{"formula": "CsAlAsH", "sg": "P3m1", "xc": "PET-MAD-S 1.6 (machine-learned potential)", "elastic modulus C44 [GPa]": 23.54, "highest Γ-point phonon frequency of the simulation cell [1/cm]": 1702, "Hill-averaged Poisson ratio": 0.241, "longitudinal sound velocity v_l (polycrystalline) [km/s]": 4.060, "speed of sound (shear waves, polycrystal) [km/s]": 2.372, "Debye temperature from elastic constants [K]": 269.3}
{"formula": "CoNiSi2", "sg": "Pmm2", "case": "3 + 3 superlattice", "xc": "PBEsol", "mean separation ⟨d⟩ between cobalt and its 10 closest neighbors [Å]": 2.469}
{"formula": "SrLi2O2", "sg": "I4_1/amd", "xc": "vdW-DF-C09", "remark": "doubtful", "orientationally averaged effective hole mass (harmonic average) [m_e]": 1.727}
{"formula": "Ti3Nb3Si2", "sg": "Pmm2", "case": "(1,1) superlattice", "xc": "r2SCAN", "mean separation ⟨d⟩ between niobium and its 12 closest neighbors [Å]": 2.859}
{"formula": "ordered Cs0.5K0.5BaSb", "sg": "P-3m1", "case": "(1,1) superlattice", "xc": "HSE06", "crystal density [g cm⁻³]": 4.670, "avg. NN distance r_NN [Å]": 3.617, "cell length a [Å]": 6.113, "unit-cell parameter c [Å]": 7.583, "mean separation ⟨d⟩ between potassium and its 14 closest neighbors [Å]": 3.947, "mean separation ⟨d⟩ between cesium and its 14 closest neighbors [Å]": 4.005}
{"formula": "ordered Sr0.5Ca0.5TiO3", "sg": "P4/mmm", "case": "(2,2) superlattice", "xc": "revTPSS", "median energy of optical transitions [eV]": 5.781}
{"formula": "TaIr3", "sg": "P63/mmc", "xc": "mBEEF", "density of states N(E) averaged over approximately E_F ± 0.4 eV [states/eV per atom]": 0.346}
{"formula": "LiHg2InSe2S2", "sg": "P-4", "case": "(2,2) superlattice", "xc": "PBEsol", "E_form [eV per atom]": -0.56}
{"formula": "ordered VSi0.5Ge0.5O2", "sg": "R-3m", "case": "(1,1) superlattice", "xc": "PET-OMat-S (machine-learned potential)", "remark": "doubtful: it relaxed to a cell whose proportions differ from the given one's by over 8%", "Voigt–Reuss–Hill shear modulus [GPa]": 44.39, "VRH Young's modulus [GPa]": 119.1, "elastic modulus C11 [GPa]": 165.7, "elastic modulus C12 [GPa]": 104.6, "elastic modulus C13 [GPa]": 73.85, "elastic modulus C33 [GPa]": 309.2}
{"formula": "MnPtNi2", "sg": "I-4m2", "xc": "r2SCAN", "remark": "not the ground state", "total magnetic moment per atom [Bohr magnetons per atom]": 1.40}
{"formula": "Y2Pt2NiPdIn2", "sg": "P3m1", "case": "(2,2) superlattice", "xc": "MACE-MPA-0 (machine-learned potential)", "mean atomic volume [Å³ per atom]": 20.1}
{"formula": "HfNbCSe", "sg": "P-6m2", "xc": "PBEsol", "calculated energy gap [eV]": 0.00}